At the r2SCAN level, α-cesium bifluoride shows a static k value of 7.
According to r2SCAN, Dy2O2(CN2) (space group P-3m1, trigonal) has a static k value of 11.
At the r2SCAN and HSE06 level, CuO<sub>6</sub>PtSr<sub>3</sub> (space group C2/c) shows a static k value of 11.
According to r2SCAN+U and HSE06, MnO<sub>5</sub>Sr<sub>2</sub>Ti (space group Ima2) has a static k value of 38.
According to r2SCAN, BiCuLa<sub>2</sub>S<sub>5</sub> (space group Pnma) has a static k value of 28.
According to r2SCAN and r2SCAN+rVV10, RbAuTe (space group Pmma) has a static k value of 9.
According to r2SCAN+U+rVV10 and HSE06, vanadyl hydroxide (VO(OH)<sub>2</sub>) (space group C2/c) has a static k value of 8.
At the r2SCAN and r2SCAN+rVV10 level, ScSe<sub>2</sub> (space group P-1) shows a static k value of 16.
At the r2SCAN and r2SCAN+rVV10 level, C<sub>6</sub>H<sub>12</sub>N<sub>6</sub>O<sub>10</sub>Zn (space group P-1) shows a static k value of 5.
At the r2SCAN and HSE06 level, Co<sub>3</sub>Cs<sub>2</sub>S<sub>4</sub> (space group Ibam) shows a static k value of 8.
According to r2SCAN and r2SCAN+rVV10, AlGaMgSe<sub>2</sub>Te<sub>2</sub> (space group P1) has a static k value of 9.
At the r2SCAN level, NaLi2AsO4 (space group Pmn21) shows a static k value of 6.
At the r2SCAN+U and HSE06 level, Ba<sub>3</sub>Mn<sub>2</sub>O<sub>9</sub>Pt (space group R-3m) shows a static k value of 20.
According to r2SCAN, BiO<sub>3</sub>Sr (space group R-3) has a static k value of 42.
According to r2SCAN and r2SCAN+rVV10, Ba<sub>3</sub>PSb<sub>2</sub> (space group P-62m) has a static k value of 13.
According to r2SCAN, Ba6Nb2O11 (space group P1) has a static k value of 22.
At the r2SCAN and r2SCAN+rVV10 level, CdHgS<sub>2</sub> (space group Pna2<sub>1</sub>) shows a static k value of 13.
According to r2SCAN, Tm(SeO3)F (space group P21/c) has a static k value of 10.
At the r2SCAN+U and HSE06 level, O<sub>7</sub>Ti<sub>2</sub>V<sub>2</sub> (space group P1) shows a static k value of 14.
According to r2SCAN and r2SCAN+rVV10, BaSr<sub>2</sub>Te<sub>3</sub> (space group P-3m1) has a static k value of 11.
At the r2SCAN level, barium dititanate (BaTi<sub>2</sub>O<sub>5</sub>) (space group C2) shows a static k value of 34. Measurements on it find a static permittivity of 182 (ceramic, 253 K, at 1 MHz).
At the r2SCAN and HSE06 level, IrO<sub>6</sub>PdSr (space group P-31c) shows a static k value of 14.
According to PBEsol+U, EuCrO4 (space group I41/amd) has a static k value of 8.
At the r2SCAN and r2SCAN+rVV10 level, AsLaSSr (space group R3m) shows a static k value of 19.